We ran LAK on r2SCAN geometries on an In atom (bonded to 6 O at 2.08 to 2.50 Å) in InGaZnO4 (amorphous, low density, 5.53 g/cm³) (defect-free, quenched sample 6) (remark: such values missed their lab check, which had only other elements; a learned potential made the glass) and found that its ¹¹⁵In NQCC (C_Q) is 133 MHz.